First-principles data

## aluminum vacancy near the Al2O3/Al0.25Ga0.75N(0001) interface, 3.4 Å deep in Al0.25Ga0.75N from interface 1, the Ga-polar (0001) face of Al0.25Ga0.75N in contact with Al2O3, 4-fold N coordinated
HSE06 hybrid DFT results
remark: one site in one model
net spin polarization N↑ − N↓ in charge state 0: 3 Bohr magnetons
minimum N–N distance across the vacancy (q = 0): 3.46 Å
peak single-atom spin from Hirshfeld population analysis, on N, in the 0 charge state: 0.77 Bohr magnetons

## interstitial H near the interface of Al2O3 on Si(001), 0.1 Å into the Si from interface 1, the upper (001) face of Si against Al2O3, bonded to 1 O at charge +1, bonded to 1 Si at charge -1
HSE06 hybrid DFT results
remark: one site in one model
net spin polarization N↑ − N↓ in charge state +1: 0.00 Bohr magnetons
nearest-neighbor distance of the H atom, to O, charge state +1: 0.979 Å
intrinsic atomic orbital charge, H atom, q = +1: 0.42 e

## an O vacancy with added H near the interface of amorphous HfO2 on amorphous Al2O3, 5.0 Å into the amorphous Al2O3 from interface 1
HSE06 hybrid DFT results
remark: one site in one model
net spin polarization N↑ − N↓ in charge state +1: 0.00 Bohr magnetons
nearest-neighbor distance of the H atom, to Al, charge state +1: 1.729 Å
intrinsic atomic orbital charge, H atom, q = +1: -0.26 e

## O vacancy with 2 neighboring O replaced by 2 N, near the a-HfO2/a-InGaZn4O7 interface, within non-crystalline InGaZn4O7, 0.6 Å from interface no. 1
HSE06 hybrid DFT results
remark: one site in one model
net spin polarization N↑ − N↓ in charge state +5: 3 Bohr magnetons
peak single-atom spin from Hirshfeld population analysis, on N, in the +5 charge state: 1.17 Bohr magnetons

## interstitial O in the near-interface region of the Al2SiO5/GaN(0001) system, 1.3 Å into the GaN from interface 2, the N face, (000-1), of GaN against Al2SiO5, bonded to 4 Ga at charge +2, bonded to 3 Ga at charge -2
HSE06 hybrid DFT results
remark: one site in one model
net spin polarization N↑ − N↓ in charge state -2: 0.00 Bohr magnetons
nearest-neighbor distance of the O atom, to Ga, charge state -2: 1.852 Å
intrinsic atomic orbital charge, O atom, q = -2: -0.76 e

## V_O near the interfaces of a Hf0.5Zr0.5O2/SiO2 bilayer on Si(001), 3.6 Å into the amorphous Hf0.5Zr0.5O2 from interface 2, the first interface of SiO2 with Hf0.5Zr0.5O2, at a site bonded to 1 Hf + 3 Zr
HSE06 hybrid DFT results
remark: one site in one model
net spin polarization N↑ − N↓ in charge state +1: 1 Bohr magnetons
shortest Zr-Hf internuclear distance across the vacancy with the defect in charge state +1: 3.17 Å
peak single-atom spin from Hirshfeld population analysis, on Zr, in the +1 charge state: 0.35 Bohr magnetons

## an O vacancy with added H near the interface of amorphous Al2O3 on SnO(001), 2.7 Å into the SnO from interface 1
HSE06+D3(BJ) results
remark: one site in one model; the passivant doesn't stay bonded at the defect
net spin polarization N↑ − N↓ in charge state +2: 1 Bohr magnetons
nearest-neighbor distance of the H atom, to O, charge state +2: 0.968 Å
intrinsic atomic orbital charge, H atom, q = +2: 0.38 e
peak single-atom spin from Hirshfeld population analysis, on Sn, in the +2 charge state: 0.32 Bohr magnetons

## O dangling bond (backed by one Si) with added CH3 near the interface of SiO2 on the polar faces of 4H-SiC, 3.3 Å into the amorphous SiO2 from interface 1, the Si face (0001) of 4H-SiC against SiO2
HSE06 hybrid DFT results
remark: one site in one model
net spin polarization N↑ − N↓ in charge state 0: 0.00 Bohr magnetons

## Si dangling bond back-bonded to three Si atoms, plus added O, near the nitrided SiO2/Si(001) interface, at a depth of 1.4 Å in the Si from interface 1
HSE06 hybrid DFT results
remark: one site in one model; the passivant also bonds to other atoms; the defect moves or rebonds away from this site
net spin polarization N↑ − N↓ in charge state +1: 0.00 Bohr magnetons
nearest-neighbor distance of the O atom, to Si, charge state +1: 1.602 Å
intrinsic atomic orbital charge, O atom, q = +1: -0.85 e

## one Ar atom on free-standing graphene with a four-atom hole (one C and its three neighbours), at the transition state for passing through
rev-vdW-DF2 on r2SCAN+rVV10 geometries results
magnetic moment from the integrated net spin density: 1.13 Bohr magnetons

## interstitial manganese within the layer of free-standing single-layer 2H-MoSe2
HSE06 hybrid DFT results
remark: the same atoms are lower as another defect; may be a broken-symmetry spin state; such sites, shapes and spins missed their lab check
total spin magnetisation (q = +1): 2 Bohr magnetons
total spin magnetisation (q = -1): 2 Bohr magnetons

## an O vacancy near the interface of amorphous HfO2 on amorphous In2O3, 4.1 Å into the amorphous HfO2 from interface 1, at a site bonded to 4 Hf
HSE06 hybrid DFT results
remark: one site in one model; the defect moves or rebonds away from this site
net spin polarization N↑ − N↓ in charge state +2: 0.00 Bohr magnetons
minimum Hf–Hf distance across the vacancy (q = +2): 3.32 Å

## germanium vacancy close to the interface between SiO2 and Si0.5Ge0.5(001) strained to the Si lattice constant, in the Si0.5Ge0.5, 6.2 Å away from interface 2, site bonded to 2 germanium and 2 silicon atoms
HSE06 hybrid DFT results
remark: one site in one model
net spin polarization N↑ − N↓ in charge state +1: 1 Bohr magnetons
shortest Si-Ge internuclear distance across the vacancy with the defect in charge state +1: 2.94 Å
peak single-atom spin from Hirshfeld population analysis, on Si, in the +1 charge state: 0.47 Bohr magnetons

## an As vacancy with added 2 F near the interface of Al2O3 on Ga-terminated GaAs(001), 1.7 Å into the GaAs from interface 1, the upper cation-terminated (001) face of GaAs against Al2O3
HSE06 hybrid DFT results
remark: one site in one model
net spin polarization N↑ − N↓ in charge state -1: 0.00 Bohr magnetons

## an O vacancy near the interface of GeO2 on Ge(001), 4.8 Å into the amorphous GeO2 from interface 1, at a site bonded to 2 Ge
HSE06 hybrid DFT results
remark: one site in one model
net spin polarization N↑ − N↓ in charge state +2: 0.00 Bohr magnetons
minimum Ge–Ge distance across the vacancy (q = +2): 4.24 Å

## Ga vacancy decorated with 2 H near the a-Al2O3/a-InGaZnO4 heterointerface, within non-crystalline InGaZnO4, 2.2 Å from interface no. 1
HSE06 hybrid DFT results
remark: one site in one model
net spin polarization N↑ − N↓ in charge state +3: 2 Bohr magnetons
peak single-atom spin from Hirshfeld population analysis, on O, in the +3 charge state: 0.96 Bohr magnetons